rev-vdW-DF2 predicts that (CH3)2NNH2(a) → CH3N(CH2)NH2(a) + H(a) on Ru(0001) precovered with 1.3 2,3-dimethylbutadiene/nm² (1.59 nm² cell, dmbd: 2,3-dimethylbutadiene) (remark: this method missed its lab check on clean surfaces' barriers; the clean surface's cell may differ in width) has a coverage-induced shift of the transition-state energy from its clean-surface value, both relative to the gas phase of 0.41 eV.
r2SCAN+rVV10//rev-vdW-DF2 gives the reaction N2H4* → 2 NH2* on Mo(321) precovered with 9.0 CO per nm² (1.11 nm² cell) (remark: the same calculation in rev-vdW-DF2 missed its lab check on clean surfaces' barriers; the layer has a lower arrangement that the search missed; counts from the reactant's rearranged layer; the search may have missed a lower arrangement of the layer) a coverage-induced shift of the transition-state energy from its clean-surface value, both relative to the gas phase of -0.15 eV.